First-principles data

* β1-Cu3Al, (110) surface, 8.3 Å thick: PET-MAD-S 1.6 (machine-learned potential) surface energy γ 1.63 J m⁻²